First-principles data

crystal & system & method & remark & result \\
\hline
clean (0001) facet of Ru & bis(ethylcyclopentadienyl)ruthenium adsorbed on a full inhibitor layer of C6H6 (bound by C6H6 → C6H6*; 2.5 per nm²), less one molecule per cell,, 1.57 nm² periodic slab model & transition-state theory on optB88-vdW//r²SCAN+rVV10 & not checked against measurements; with estimated vibrations & Arrhenius activation energy E$_a$,des for desorption of the intact molecule, T = 250 °C 0.90 eV; log10 of the rate coefficient for molecular desorption in s⁻¹ at 150 °C 7.5; log10 of the rate coefficient for molecular desorption in s⁻¹ at 250 °C 9.5; log10 of the rate coefficient for molecular desorption in s⁻¹ at 350 °C 10.9 \\
a-Si$_3$N$_4$ with an areal density of 4.3 per nm² for NH$_2$ and 4.3 per nm² for NH & bis(ethylbenzene)molybdenum adsorbed, 1.16 nm² periodic slab model & transition-state theory on HSE06-D3(BJ)//r²SCAN+rVV10 & not checked against measurements; a structure isn't fully relaxed; crowded by its periodic images; one patch of a glass that a learned potential made; the slab has a lower form & Arrhenius activation energy E$_a$,des for desorption of the intact molecule, T = 250 °C 1.06 eV; log10 of the rate coefficient for molecular desorption in s⁻¹ at 150 °C 5.3; log10 of the rate coefficient for molecular desorption in s⁻¹ at 250 °C 7.7; log10 of the rate coefficient for molecular desorption in s⁻¹ at 350 °C 9.3; log10 of the rate coefficient for molecular desorption in s⁻¹ at 450 °C 10.5 \\
methylated amorphous SiO2 (a model of SiOCH), with 2.8 Si-CH3 and 1.4 OH per nm², carrying the product of O-H* + Ru(EtCp)(dmpd) → O-Ru(EtCp)* + Hdmpd & H2 adsorbed, 1.45 nm² periodic slab model & transition-state theory on ωB97M-V//r²SCAN+rVV10 & not checked against measurements; one patch of a glass that a learned potential made; the precursor's own reaction is doubtful; the slab may have a lower form & Arrhenius activation energy E$_a$,des for desorption of the intact molecule, T = 250 °C 0.37 eV; log10 of the rate coefficient for molecular desorption in s⁻¹ at 150 °C 10.9; log10 of the rate coefficient for molecular desorption in s⁻¹ at 250 °C 11.7; log10 of the rate coefficient for molecular desorption in s⁻¹ at 350 °C 12.3; log10 of the rate coefficient for molecular desorption in s⁻¹ at 450 °C 12.7 \\
clean (110) facet of W & tetrakis(dimethylamido)hafnium adsorbed on a full inhibitor layer of benzenethiol (bound by PhSH → C6H5* + S* + ½ H2; 2.0 per nm²), 1.48 nm² periodic slab model & transition-state theory on r²SCAN+rVV10 & not checked against measurements; with estimated vibrations & Arrhenius activation energy E$_a$,des for desorption of the intact molecule, T = 250 °C 0.89 eV; log10 A (s⁻¹), molecular desorption, 250 °C 19.1; log10 of the rate coefficient for molecular desorption in s⁻¹ at 150 °C 8.4; log10 of the rate coefficient for molecular desorption in s⁻¹ at 250 °C 10.5; log10 of the rate coefficient for molecular desorption in s⁻¹ at 350 °C 11.8 \\